Calculated properties

| compound | system | functional | remark | energy of the highest point on the proposed path relative to the reactants adsorbed separately [eV] |
|---|---|---|---|---|
| MoCl4* + H* → MoCl3* + HCl* over Mo(110) at an H precoverage of 5.3 per nm² | supercell area of 1.12 nm² | rev-vdW-DF2 | this method missed its lab check on clean surfaces' barriers; it may split as it lands; no saddle, and the path may rise further | 2.54 |